r2SCAN shifted to the HSE06 gap gives lithium zinc vanadate in Imma, no. 74 a refractive index extrapolated to infinite wavelength of 2.11, a high-frequency dielectric constant ε_∞ of 4.46, a real refractive index (589 nm) of 2.18, an optical birefringence (λ → ∞) of 0.010, a birefringence Δn at 589 nm of 0.015 and a reciprocal dispersive power of 24.

r2SCAN+rVV10 shifted to the HSE06 gap predicts that C4H8B8N2 in C2/c has a refractive index extrapolated to infinite wavelength of 1.81, a high-frequency dielectric constant ε_∞ of 3.26, a real refractive index (589 nm) of 1.84, an optical birefringence (λ → ∞) of 0.298, a birefringence Δn at 589 nm of 0.329 and a reciprocal dispersive power of 32.

r2SCAN+rVV10 shifted to the HSE06 gap gives C15H14N4O4 in P-1, no. 2 a refractive index extrapolated to infinite wavelength of 1.92, a high-frequency dielectric constant ε_∞ of 3.68, a real refractive index (589 nm) of 2.09, an optical birefringence (λ → ∞) of 0.575, a birefringence Δn at 589 nm of 0.822 and a direct absorption onset at α = 1 μm⁻¹ of 2.61 eV.

r2SCAN shifted to the HSE06 gap predicts that magnesium perchlorate in P2_1/c, no. 14 has a refractive index extrapolated to infinite wavelength of 1.59, a high-frequency dielectric constant ε_∞ of 2.52, a real refractive index (589 nm) of 1.60, an optical birefringence (λ → ∞) of 0.018, a birefringence Δn at 589 nm of 0.018 and a reciprocal dispersive power of 77.

r2SCAN shifted to the HSE06 gap predicts that Pd3FeKO8 in Cm, no. 8 has a refractive index extrapolated to infinite wavelength of 2.85, a high-frequency dielectric constant ε_∞ of 8.11, a real refractive index (589 nm) of 3.46, an optical birefringence (λ → ∞) of 0.193, a birefringence Δn at 589 nm of 0.401 and a direct absorption onset at α = 1 μm⁻¹ of 2.01 eV.

r2SCAN+rVV10 shifted to the HSE06 gap predicts that EuTlI3 in Cmcm, no. 63 has a refractive index extrapolated to infinite wavelength of 2.02, a high-frequency dielectric constant ε_∞ of 4.09, a real refractive index (589 nm) of 2.09, an optical birefringence (λ → ∞) of 0.052, a birefringence Δn at 589 nm of 0.068 and a reciprocal dispersive power of 18.

r2SCAN shifted to the HSE06 gap gives Mo2Sr5N7 in P-1, no. 2 a refractive index extrapolated to infinite wavelength of 2.37, a high-frequency dielectric constant ε_∞ of 5.63, a real refractive index (589 nm) of 2.56, an optical birefringence (λ → ∞) of 0.158, a birefringence Δn at 589 nm of 0.209 and a direct absorption onset at α = 1 μm⁻¹ of 2.29 eV.

r2SCAN shifted to the HSE06 gap gives half-Heusler RhZrSb a refractive index extrapolated to infinite wavelength of 3.79, a high-frequency dielectric constant ε_∞ of 14.4, a real refractive index (589 nm) of 4.60, a direct absorption onset at α = 1 μm⁻¹ of 2.49 eV, a calculated absorption onset energy minus bandgap of 0.95 eV and a direct absorption onset at α = 10 μm⁻¹ of 2.53 eV.

r2SCAN shifted to the HSE06 gap + spin-orbit coupling predicts that C2H5IN6PbS in P21/c has a refractive index extrapolated to infinite wavelength of 2.05, a high-frequency dielectric constant ε_∞ of 4.20, a real refractive index (589 nm) of 2.15, an optical birefringence (λ → ∞) of 0.090, a birefringence Δn at 589 nm of 0.144 and a reciprocal dispersive power of 14.

r2SCAN shifted to the HSE06 gap predicts that BaSrRu2O8 in R-3 has a refractive index extrapolated to infinite wavelength of 2.06, a high-frequency dielectric constant ε_∞ of 4.23, a real refractive index (589 nm) of 2.16, an optical birefringence (λ → ∞) of 0.032, a birefringence Δn at 589 nm of 0.022 and a direct absorption onset at α = 1 μm⁻¹ of 2.63 eV.

r2SCAN+rVV10 shifted to the HSE06 gap predicts that C8H9F8N4NiP in P4/nmm, no. 129 has a refractive index extrapolated to infinite wavelength of 1.65, a high-frequency dielectric constant ε_∞ of 2.71, a real refractive index (589 nm) of 1.68, an optical birefringence (λ → ∞) of 0.078, a birefringence Δn at 589 nm of 0.082 and a reciprocal dispersive power of 29.

r2SCAN+rVV10 shifted to the HSE06 gap predicts that In(NH3)3Cl3 in P-1 has a refractive index extrapolated to infinite wavelength of 1.68, a high-frequency dielectric constant ε_∞ of 2.82, a real refractive index (589 nm) of 1.70, an optical birefringence (λ → ∞) of 0.013, a birefringence Δn at 589 nm of 0.014 and a reciprocal dispersive power of 47.

r2SCAN+rVV10 shifted to the HSE06 gap gives Rb2NaTmCl6 in Fm-3m (remark: 4f levels left out) a refractive index extrapolated to infinite wavelength of 1.65, a high-frequency dielectric constant ε_∞ of 2.73, a real refractive index (589 nm) of 1.67, a reciprocal dispersive power of 44, a direct absorption onset at α = 1 μm⁻¹ of 6.80 eV and a calculated absorption onset energy minus bandgap of 0.24 eV.

r2SCAN+rVV10 shifted to the HSE06 gap gives C14H12FeN2O6 in C2/c, no. 15 a refractive index extrapolated to infinite wavelength of 1.79, a high-frequency dielectric constant ε_∞ of 3.19, a real refractive index (589 nm) of 1.91, an optical birefringence (λ → ∞) of 0.225, a birefringence Δn at 589 nm of 0.452 and a direct absorption onset at α = 1 μm⁻¹ of 2.55 eV.

r2SCAN+rVV10 shifted to the HSE06 gap predicts that C16H32N6NiO14 in P-1 has a refractive index extrapolated to infinite wavelength of 1.67, a high-frequency dielectric constant ε_∞ of 2.80, a real refractive index (589 nm) of 1.71, an optical birefringence (λ → ∞) of 0.246, a birefringence Δn at 589 nm of 0.276 and a reciprocal dispersive power of 29.

r2SCAN shifted to the HSE06 gap gives Cd3CaCs4F12 in Im-3m, no. 229 a refractive index extrapolated to infinite wavelength of 1.55, a high-frequency dielectric constant ε_∞ of 2.41, a real refractive index (589 nm) of 1.56, a reciprocal dispersive power of 76, a direct absorption onset at α = 1 μm⁻¹ of 7.21 eV and a calculated absorption onset energy minus bandgap of 1.21 eV.

r2SCAN+rVV10 shifted to the HSE06 gap gives Sb2OSeS in C2/m, no. 12 a refractive index extrapolated to infinite wavelength of 3.11, a high-frequency dielectric constant ε_∞ of 9.67, a real refractive index (589 nm) of 3.65, an optical birefringence (λ → ∞) of 0.332, a birefringence Δn at 589 nm of 0.590 and a direct absorption onset at α = 1 μm⁻¹ of 1.67 eV.

r2SCAN+rVV10 shifted to the HSE06 gap predicts that K2Fr3H5 in C2/m, no. 12 has a refractive index extrapolated to infinite wavelength of 1.75, a high-frequency dielectric constant ε_∞ of 3.08, a real refractive index (589 nm) of 1.83, an optical birefringence (λ → ∞) of 0.010, a birefringence Δn at 589 nm of 0.015 and a reciprocal dispersive power of 12.

r2SCAN shifted to the HSE06 gap predicts that perovskite barium hafnium sulfide has a refractive index extrapolated to infinite wavelength of 2.52, a high-frequency dielectric constant ε_∞ of 6.35, a real refractive index (589 nm) of 2.72, an optical birefringence (λ → ∞) of 0.131, a birefringence Δn at 589 nm of 0.218 and a direct absorption onset at α = 1 μm⁻¹ of 2.51 eV.

r2SCAN+rVV10 shifted to the HSE06 gap predicts that C10H12N2O2 in P-1 has a refractive index extrapolated to infinite wavelength of 1.84, a high-frequency dielectric constant ε_∞ of 3.39, a real refractive index (589 nm) of 1.93, an optical birefringence (λ → ∞) of 0.623, a birefringence Δn at 589 nm of 0.793 and a direct absorption onset at α = 1 μm⁻¹ of 3.57 eV.

r2SCAN+rVV10 shifted to the HSE06 gap predicts that PuRbCs2Cl6 in P2_1/c, no. 14 has a refractive index extrapolated to infinite wavelength of 1.57, a high-frequency dielectric constant ε_∞ of 2.48, a real refractive index (589 nm) of 1.59, an optical birefringence (λ → ∞) of 0.009, a birefringence Δn at 589 nm of 0.010 and a reciprocal dispersive power of 58.

r2SCAN shifted to the HSE06 gap gives RbCl2F7 in P-1, no. 2 a refractive index extrapolated to infinite wavelength of 1.65, a high-frequency dielectric constant ε_∞ of 2.72, a real refractive index (589 nm) of 1.68, an optical birefringence (λ → ∞) of 0.312, a birefringence Δn at 589 nm of 0.340 and a reciprocal dispersive power of 31.

r2SCAN+rVV10 shifted to the HSE06 gap predicts that HgPbK2I4 in C2/m, no. 12 has a refractive index extrapolated to infinite wavelength of 2.15, a high-frequency dielectric constant ε_∞ of 4.64, a real refractive index (589 nm) of 2.28, an optical birefringence (λ → ∞) of 0.045, a birefringence Δn at 589 nm of 0.056 and a reciprocal dispersive power of 12.

r2SCAN shifted to the HSE06 gap gives Pd3Zn2O8 in C2/m, no. 12 a refractive index extrapolated to infinite wavelength of 2.68, a high-frequency dielectric constant ε_∞ of 7.17, a real refractive index (589 nm) of 2.93, an optical birefringence (λ → ∞) of 0.227, a birefringence Δn at 589 nm of 0.283 and a direct absorption onset at α = 1 μm⁻¹ of 2.70 eV.